formula & space group & case & functional & average lattice thermal conductivity at 300 K from the Boltzmann transport equation (HSE06) [W m⁻¹ K⁻¹] & smallest principal value of the HSE06 BTE lattice thermal conductivity tensor at 300 K [W m⁻¹ K⁻¹] & lattice thermal conductivity anisotropy ratio κ$_{max}$/κ$_{min}$ at 300 K (BTE, HSE06) & mean relative phonon linewidth at 300 K (BTE, HSE06) [%] & relative coherence contribution to the lattice thermal conductivity at 300 K (BTE, HSE06) [%] \\
\hline
CdAu2SnS4 & P-1 & temperature: 300 & Boltzmann equation in the hybrid HSE06 & 3.24 & 2.01 & 2.56 & 2.73 & 6.04 \\